Simulation summary

Crystal, Symmetry, Case, Functional, Remark, Result
indium antimonide (InSb), "F-43m, #216", "in tension along [100], other stresses relaxed", r²SCAN, -, deformation energy ΔE at 1% strain in tension 0.4 meV atom⁻¹; deformation energy ΔE at 2.5% strain in tension 2.8 meV atom⁻¹; deformation energy ΔE at 5% strain in tension 11.5 meV atom⁻¹; deformation energy ΔE at 7.5% strain in tension 26.3 meV atom⁻¹; deformation energy ΔE at 10% strain in tension 47.0 meV atom⁻¹; deformation energy ΔE at 12.5% strain in tension 73.7 meV atom⁻¹
germanium (Ge), "Fd-3m, #227", "in tension along [210], other stresses relaxed", r²SCAN, -, deformation energy ΔE at 15% strain in tension 153.3 meV atom⁻¹; deformation energy ΔE at 17.5% strain in tension 197.6 meV atom⁻¹; deformation energy ΔE at 20% strain in tension 243.3 meV atom⁻¹; deformation energy ΔE at 22.5% strain in tension 288.1 meV atom⁻¹; deformation energy ΔE at 25% strain in tension 331.6 meV atom⁻¹; deformation energy ΔE at 27.5% strain in tension 373.5 meV atom⁻¹
lithium niobate (LiNbO3), "R3c, #161", "LiNbO3-type structure, in tension along [10-1-1], other stresses relaxed", r²SCAN, -, deformation energy ΔE at 1% strain in tension 0.5 meV atom⁻¹; deformation energy ΔE at 2.5% strain in tension 2.9 meV atom⁻¹; deformation energy ΔE at 5% strain in tension 10.6 meV atom⁻¹; deformation energy ΔE at 7.5% strain in tension 21.5 meV atom⁻¹; deformation energy ΔE at 8.8% strain in tension 27.6 meV atom⁻¹; deformation energy ΔE at 10% strain in tension 33.8 meV atom⁻¹
aluminum (Al), "Fm-3m, #225", "in compression along [100], other stresses relaxed", r²SCAN, -, stored elastic energy at 11.2% strain in compression 63.8 meV atom⁻¹; stored elastic energy at 12% strain in compression 72.2 meV atom⁻¹; stored elastic energy at 12.5% strain in compression 77.2 meV atom⁻¹; stored elastic energy at 13% strain in compression 82.1 meV atom⁻¹; stored elastic energy at 14% strain in compression 91.0 meV atom⁻¹
silica (SiO2), "P3121, #152", "α-quartz structure, in shear on (10-11) along [-12-10], other stresses relaxed", r²SCAN, "the indices depend on the axes' setting, which may be turned 180° about c from the usual one", E_strain at shear strain γ = 36.4% 312.2 meV atom⁻¹; E_strain at shear strain γ = 38.5% 350.4 meV atom⁻¹; E_strain at shear strain γ = 42% 424.9 meV atom⁻¹
NiAl, Pm-3m, "in shear on (123) along [-1-11], other stresses relaxed", r²SCAN, -, E_strain at shear strain γ = 36.8% 141.2 meV atom⁻¹; E_strain at shear strain γ = 38.5% 152.0 meV atom⁻¹; E_strain at shear strain γ = 42% 173.8 meV atom⁻¹; E_strain at shear strain γ = 45.5% 195.8 meV atom⁻¹
tantalum (Ta), "Im-3m, #229", "in uniaxial strain normal to (110), lateral lattice held", r²SCAN, past the first instability in r2SCAN, deformation energy ΔE at 27% strain in tension 717.7 meV atom⁻¹; deformation energy ΔE at 30% strain in tension 839.6 meV atom⁻¹; deformation energy ΔE at 33% strain in tension 962.5 meV atom⁻¹; deformation energy ΔE at 36% strain in tension 1085.0 meV atom⁻¹; deformation energy ΔE at 39% strain in tension 1205.9 meV atom⁻¹
GaAs, F-43m, "ordered alloy with Zn on 1 of 8 Ga sites, neutral Ga7ZnAs8 cell of symmetry F-43m, in shear on (111) along [11-2], other stresses relaxed", r²SCAN, -, E_strain at shear strain γ = 42% 260.7 meV atom⁻¹; E_strain at shear strain γ = 45.5% 291.8 meV atom⁻¹
titanium nitride (TiN), "Fm-3m, #225", "in tension along [111], other stresses relaxed", r²SCAN, -, deformation energy ΔE at 1% strain in tension 1.4 meV atom⁻¹; deformation energy ΔE at 2.5% strain in tension 8.4 meV atom⁻¹; deformation energy ΔE at 5% strain in tension 32.7 meV atom⁻¹; deformation energy ΔE at 7.5% strain in tension 72.1 meV atom⁻¹; deformation energy ΔE at 10% strain in tension 125.6 meV atom⁻¹; deformation energy ΔE at 12.5% strain in tension 192.6 meV atom⁻¹
W, Im-3m, "in shear on (123) along [-1-11], other stresses relaxed", r²SCAN, -, E_strain at shear strain γ = 1.4% 1.7 meV atom⁻¹; E_strain at shear strain γ = 3.5% 10.3 meV atom⁻¹; E_strain at shear strain γ = 7% 39.9 meV atom⁻¹; E_strain at shear strain γ = 10.5% 85.9 meV atom⁻¹; E_strain at shear strain γ = 14% 144.7 meV atom⁻¹; E_strain at shear strain γ = 17.5% 210.2 meV atom⁻¹
GaN, P63mc, "ordered alloy with In on 1 of 4 Ga sites, wurtzite structure, neutral Ga3InN4 cell of symmetry P3m1, In fills whole (0001) planes, in tension along [0001], other stresses relaxed", r²SCAN, -, deformation energy ΔE at 1% strain in tension 1.2 meV atom⁻¹; deformation energy ΔE at 2.5% strain in tension 7.7 meV atom⁻¹; deformation energy ΔE at 5% strain in tension 30.3 meV atom⁻¹; deformation energy ΔE at 7.5% strain in tension 66.4 meV atom⁻¹; deformation energy ΔE at 10% strain in tension 114.1 meV atom⁻¹; deformation energy ΔE at 12.5% strain in tension 170.1 meV atom⁻¹
silicon (Si), "Fd-3m, #227", "in uniaxial strain normal to (100), lateral lattice held", r²SCAN, -, deformation energy ΔE at 36% strain in tension 944.8 meV atom⁻¹
molybdenum disilicide (MoSi2), "I4/mmm, #139", "C11b structure, in biaxial tension in (110), equal strains in the plane, free along its normal", r²SCAN, -, strain energy Es at biaxial strain ε = 0.8% 3.0 meV atom⁻¹; strain energy Es at biaxial strain ε = 2% 17.8 meV atom⁻¹; strain energy Es at biaxial strain ε = 4% 66.4 meV atom⁻¹; strain energy Es at biaxial strain ε = 6% 139.7 meV atom⁻¹; strain energy Es at biaxial strain ε = 8% 232.4 meV atom⁻¹
Cu, Fm-3m, "in uniaxial strain normal to (110), lateral lattice held", r²SCAN, -, deformation energy ΔE at 1.2% strain in tension 1.4 meV atom⁻¹; deformation energy ΔE at 3% strain in tension 7.7 meV atom⁻¹; deformation energy ΔE at 6% strain in tension 27.5 meV atom⁻¹; deformation energy ΔE at 9% strain in tension 56.1 meV atom⁻¹; deformation energy ΔE at 12% strain in tension 90.5 meV atom⁻¹
carbon (C), "Fd-3m, #227", "in biaxial tension in (100), equal strains in the plane, free along its normal", r²SCAN, -, strain energy Es at biaxial strain ε = 0.8% 2.6 meV atom⁻¹; strain energy Es at biaxial strain ε = 2% 16.1 meV atom⁻¹; strain energy Es at biaxial strain ε = 4% 62.3 meV atom⁻¹; strain energy Es at biaxial strain ε = 6% 135.0 meV atom⁻¹; strain energy Es at biaxial strain ε = 8% 230.7 meV atom⁻¹; strain energy Es at biaxial strain ε = 10% 346.6 meV atom⁻¹
zirconium diboride (ZrB2), "P6/mmm, #191", "AlB2-type structure, in shear on (11-20) along [0001], other stresses relaxed", r²SCAN, -, E_strain at shear strain γ = 21% 328.7 meV atom⁻¹
ruthenium (Ru), "Fm-3m, #225", "in tension along [111], other stresses relaxed", r²SCAN, -, deformation energy ΔE at 1% strain in tension 2.5 meV atom⁻¹; deformation energy ΔE at 2.5% strain in tension 15.0 meV atom⁻¹
cobalt disilicide (CoSi2), "Fm-3m, #225", "fluorite-type structure, in biaxial tension in (111), equal strains in the plane, free along its normal", r²SCAN, -, strain energy Es at biaxial strain ε = 0.8% 1.7 meV atom⁻¹; strain energy Es at biaxial strain ε = 2% 10.9 meV atom⁻¹; strain energy Es at biaxial strain ε = 4% 43.1 meV atom⁻¹
aluminum nitride (AlN), "P63mc, #186", "wurtzite structure, in shear on (11-20) along [0001], other stresses relaxed", r²SCAN, past the first instability in r2SCAN, E_strain at shear strain γ = 28% 288.6 meV atom⁻¹; E_strain at shear strain γ = 31.5% 349.6 meV atom⁻¹; E_strain at shear strain γ = 35% 374.8 meV atom⁻¹
lithium tantalate (LiTaO3), "R3c, #161", "LiNbO3-type structure, in uniaxial strain normal to (10-10), lateral lattice held", r²SCAN, -, deformation energy ΔE at 9% strain in tension 48.1 meV atom⁻¹; deformation energy ΔE at 9.4% strain in tension 51.4 meV atom⁻¹; deformation energy ΔE at 9.8% strain in tension 54.6 meV atom⁻¹; deformation energy ΔE at 10.5% strain in tension 60.9 meV atom⁻¹; deformation energy ΔE at 12% strain in tension 73.1 meV atom⁻¹
aluminum oxide (Al2O3), "R-3c, #167", "corundum-type structure, in biaxial tension in (0001), equal strains in the plane, free along its normal", r²SCAN, past the first instability in r2SCAN, strain energy Es at biaxial strain ε = 21% 929.3 meV atom⁻¹; strain energy Es at biaxial strain ε = 22% 993.6 meV atom⁻¹
silicon nitride (Si3N4), "P63/m, #176", "β-Si3N4-type structure, in compression along [2-1-10], other stresses relaxed", r²SCAN, the structure may change to another form before the highest stress, stored elastic energy at 14.5% strain in compression 215.2 meV atom⁻¹; stored elastic energy at 14.8% strain in compression 221.6 meV atom⁻¹; stored elastic energy at 15% strain in compression 228.4 meV atom⁻¹; stored elastic energy at 15.2% strain in compression 235.0 meV atom⁻¹; stored elastic energy at 15.5% strain in compression 241.8 meV atom⁻¹; stored elastic energy at 15.8% strain in compression 248.8 meV atom⁻¹
ruthenium aluminide (RuAl), "Pm-3m, #221", "in compression along [100], other stresses relaxed", r²SCAN, past the first instability in r2SCAN, stored elastic energy at 18% strain in compression 577.8 meV atom⁻¹; stored elastic energy at 19% strain in compression 658.8 meV atom⁻¹
hafnia (HfO2), "P21/c, #14", "baddeleyite structure, axes a < b < c, β = 100°, in tension along [101], other stresses relaxed", r²SCAN, -, deformation energy ΔE at 1% strain in tension 0.9 meV atom⁻¹; deformation energy ΔE at 2.5% strain in tension 5.4 meV atom⁻¹; deformation energy ΔE at 3.8% strain in tension 11.5 meV atom⁻¹; deformation energy ΔE at 4.4% strain in tension 15.1 meV atom⁻¹; deformation energy ΔE at 5% strain in tension 19.1 meV atom⁻¹; deformation energy ΔE at 5.6% strain in tension 22.9 meV atom⁻¹
iridium (Ir), "Fm-3m, #225", "in uniaxial strain normal to (110), lateral lattice held", r²SCAN, past the first instability in r2SCAN, deformation energy ΔE at 12% strain in tension 300.3 meV atom⁻¹; deformation energy ΔE at 15% strain in tension 420.3 meV atom⁻¹; deformation energy ΔE at 18% strain in tension 542.3 meV atom⁻¹; deformation energy ΔE at 21% strain in tension 661.3 meV atom⁻¹